Calculated properties

CsTi3Bi5 (P6/mmm)
functional: B3LYP
bulk elastic modulus: 22 GPa